Calculated properties

formula  system  theory  remark  ¹⁷O C_Q [MHz]  η (EFG)
amorphous InGaZnO4  O atom (bonded to 1 In and 2 Ga; 1.86 Å from the defect) at interstitial H (charge +1; as a hydroxyl; nearest metals Ga at 2.4 Å, Ga at 2.6 Å, In at 2.7 Å, In at 2.8 Å and In at 2.8 Å)  r²SCAN  such values missed their lab check; a learned potential made the glass  4.92  0.59